## surface-hydroxylated m-HfO$_2$($\bar{1}$11) (2.3 OH_t and 2.3 OH_br per nm²), Cl atom (bonded to Hf of the surface) of reacted PCl3 (split into Cl2P (on Hf and O) and Cl (on Hf)), adsorption density 0.76 nm⁻²
r2SCAN+rVV10 results
remark: other products may be lower
Cl–Hf bond length to the surface: 2.47 Å
height relative to the topmost heavy atom of the surface before adsorption: 0.9 Å